rev-vdW-DF2 predicts that SnNbSe4 [C2/m] (remark: doubtful: two programs disagree under rev-vdW-DF2) has a computed energy band gap of 0.00 eV. SCAN predicts that Al$_{5}$CuPtNi [P4mm, #99] has a density of states within about 0.2 eV of the Fermi energy of 0.323 states/eV per atom. LAK predicts that RhSrBaGe [R3m, #160] has a density of states within about 0.2 eV of the Fermi energy of 0.883 states/eV per atom and a Fermi velocity averaged over the Fermi surface of 2.804 10⁵ m/s. MACE-MPA-0 (machine-learned potential) predicts that Al$_{2}$Ga$_{4}$InAs$_{7}$ [R3m, #160] has a bulk modulus B of 65 GPa. r2SCAN gives Cu$_{2}$AgCl$_{4}$ [P$\bar{4}$2m, #111] (at 1 gigapascals) (remark: doubtful: the average over energy may be far from the value at the Fermi level itself, and can even change the other way) a density of states within about 0.2 eV of the Fermi energy of 1.045 states/eV per atom. r2SCAN+D3(BJ) gives MgInB4 [P6/mmm] (remark: doubtful: it includes the strain energy of another functional's geometry) a formation enthalpy of 0.17 eV atom⁻¹. mBEEF predicts that GaZn$_{3}$Ni$_{4}$Ba$_{2}$ [P$\bar{4}$m2, #115] (remark: doubtful: it includes the strain energy of another functional's geometry) has a formation enthalpy of -0.13 eV atom⁻¹. HSE06 gives Pt$_{3}$RhCa$_{2}$ [R$\bar{3}$m, #166] (remark: without LO-TO splitting) a highest-frequency Γ mode without LO–TO splitting of 236 1/cm. mTASK predicts that AlLaP$_{2}$O$_{6}$ [R$\bar{3}$m, #166] (at 5 gigapascals) (remark: doubtful) has an average electron effective mass of 7.30 m_0. PBEsol predicts that Sn$_{4}$InAu [I$\bar{4}$m2, #119] has a formation enthalpy of -0.02 eV atom⁻¹. LAK gives Co$_{8}$Zr$_{3}$Sc [R3m, #160] a density of states within about 0.4 eV of the Fermi energy of 1.201 states/eV per atom. HSE06+D3(BJ) predicts that C2H7N3S2 [P-1] (at 2 GPa) has a computed E$_{g}$ (direct) of 2.389 eV. PBE0-1/3 predicts that C$_{8}$H$_{6}$Te$_{2}$ [P2$_{1}$/c, #14] (at 0.5 gigapascals) has a computed E$_{g}$ (direct) of 3.886 eV. PET-MAD-S 1.6 (machine-learned potential) gives BiHg$_{4}$Ca$_{2}$Ba$_{2}$Sb$_{3}$ [Cm, #8] a lowest ω$_{opt}$(Γ) (< 0 if imaginary) of 17.73 1/cm. LDA gives Al$_{4}$Co$_{2}$Mn [R$\bar{3}$m, #166] a total magnetic moment per atom of 0.42 μB per atom. r2SCAN gives Ti$_{3}$HfCN$_{2}$ [P1, #1] (-0.8% axial strain in the [100] direction) a V/N of 11.6 Å^3/atom.